DFT results

Lu(CH₃ON)₂(HCO₂)₃ [C2] / r²SCAN / mass-specific isochoric heat capacity at 298 K: 0.749 J g⁻¹ K⁻¹